{"compound": "La2Ag3Ga5", "space_group": "Ibam", "method": "r²SCAN", "plasma energy [eV]": 3.75, "rms Fermi velocity ⟨v_F²⟩^(1/2) [×10⁵ m/s]": 5.17, "resistivity–mean free path product (ρλ) [×10⁻¹⁶ Ω m²]": 19.4, "lowest free-carrier plasma energy [eV]": 3.37, "largest principal plasma frequency [eV]": 4.22, "resistivity–mean free path product along the best axis [×10⁻¹⁶ Ω m²]": 16.2}